Simulation summary

1. Co(EtCp)2 adsorbed on Si-terminated CoSi2(111) precovered with 6.1 Co per nm², slab cell with a surface area of 1.49 nm²: optB88-vdW//rev-vdW-DF2 (remark: the same calculation in rev-vdW-DF2 missed its lab check on clean surfaces; includes a transfer of charge that depends on the cell, and is probably overstated; it binds differently on the clean surface) E_ads − E_ads(clean surface), positive if weaker -0.15 eV
2. α-cristobalite SiO2(101) with 4.9 single silanols per nm², reaction O-H* + InMe2(dmp) → O-InMe(dmp)* + CH4 (first ligand exchange; dmp = 3-dimethylaminopropyl), 1.63 nm² cell: transition-state theory on r2SCAN+rVV10 (remark: this method missed its lab check on barriers) log10 surface reaction rate constant (s⁻¹, from the adsorbed state, 100 °C) 5.8, log10 surface reaction rate constant (s⁻¹, from the adsorbed state, 200 °C) 7.4, log10 surface reaction rate constant (s⁻¹, from the adsorbed state, 300 °C) 8.4, log10 surface reaction rate constant (s⁻¹, from the adsorbed state, 400 °C) 9.2
3. near-interfacial V_O in an amorphous Y2O3/SiO2 bilayer, both layers amorphous, site with 2 Si and 1 Y neighbors in amorphous SiO2, 1.3 Å away from interface 1: TASK (remark: one site in one model; includes a wider rearrangement of the stack; not converged with the cell's size; the same calculation in HSE06 missed its lab check) (+2/0) charge transition level above the VBM of amorphous Y2O3 1.44 eV
4. third intermediate in the aqueous cleavage of the Ge-N bond of GeF3-NHGe(OH)3 (a cluster model of the oxidised surface of a nitride of Ge) by F⁻, 3 further explicit waters, etchant at 1 mol/L, associative path; at this point: adduct: B3LYP-D4/C-PCM internuclear distance of the scissile Ge–N bond to the leaving group 2.043 Å, Ge–O bond distance (new bond) 1.873 Å, bond angle between the newly attached and departing groups 87 degrees
5. out-diffusion of N toward the Si-terminated hexagonal MoSi2(10-11) surface, weakest-bound N_ads of 7 per cell (9.8 atoms nm⁻²), starting 2.15–4.3 Å below the surface and ending in the first 2.15 Å below it, both at minimum-energy sites, coadsorbates staying on the surface: r2SCAN+rVV10 on rescaled rev-vdW-DF2 geometries (remark: not checked against measurements; the layer reconstructs the surface, and other reconstructions may be lower; a whole plane shifted sideways, so it may depend on the slab's size; not the effective barrier, as the route passes a lower minimum that would trap the atom) energy of the saddle point relative to the starting site, without zero-point energy 0.28 eV
6. (Si, Sn) co-doped monoclinic ZrO2 (P21/c) with 3.12% Si and 3.12% Sn on the cation sites, zero stress, one Zr30SiSnO64 special quasirandom structure (SQS): r2SCAN+rVV10 mean static dielectric constant at fixed strain 19.1, lowest principal low-frequency permittivity at constant strain, electronic plus ionic 15.9, intermediate principal component of the static permittivity tensor (clamped) 19.6, maximum principal static dielectric constant, strain-clamped 21.7
7. CH3C(CH)CH3* dissociation to CH3C(C)CH3* + H* on the RuAl(110) surface exposing both Al and Ru: RPBE//rev-vdW-DF2 activation energy from the adsorbed reactant 0.27 eV
8. amorphous multicomponent oxide with In, Ga and Zn cations in a mole ratio of 1:2:1, In atom (bonded to 5 O at 2.05 to 2.46 Å), pristine structure from quench run 5: HSE06 on r2SCAN geometries (remark: such values missed their lab check, which had only other elements; a learned potential made the glass) ¹¹⁵In C_Q 350 MHz
9. single interstitial Ag atom in a-La2O3, charge state q = +1, electron chemical potential at midgap, average over the cells' most stable sites: r2SCAN+rVV10 on r2SCAN geometries (remark: not checked against measurements; a learned potential made the glass; the glass settled further in some cells) insertion energy relative to bulk Ag 0.80 eV, E_sol (ref. free Ag atom) -2.37 eV
10. amorphous multicomponent oxide with In, Ga and Zn cations in a mole ratio of 2:3:1, O atom (bonded to 3 In and 1 Zn at 2.09 to 2.24 Å), pristine structure from quench run 7: HSE06 on r2SCAN geometries (remark: such values missed their lab check; a learned potential made the glass) ¹⁷O quadrupolar coupling constant C_Q -4.05 MHz
11. amorphous multicomponent oxide with In, Ga and Zn cations in a mole ratio of 10:1:1, O atom (bonded to 3 In and 1 Zn; 3.10 Å from the defect) at an O vacancy (charge +2; the missing O was bonded to 2 In and 1 Ga; nearest metals Ga at 1.3 Å, In at 2.4 Å, In at 2.5 Å, Zn at 2.9 Å and In at 3.3 Å): LAK on r2SCAN geometries (remark: such values missed their lab check; a learned potential made the glass; includes a lasting rearrangement of the glass) ¹⁷O quadrupolar coupling constant C_Q -2.20 MHz
12. 4H-SiC, nearest-neighbor V_C–P_C pair, h and k C sites, moment 1 μB for q = +2 and 0 μB for q = +1, metastable structure for q = +2: HSE (remark: such values missed their lab check) luminescence band width at 0 K for capture of an electron by the defect with charge +2 0.39 eV